Compound	Space group	Functional	Logarithmic volume derivative of the magnetic moment	Bulk modulus [GPa]
hafnium manganese nitride Hf3MnN	Cmcm	r²SCAN	1.10	135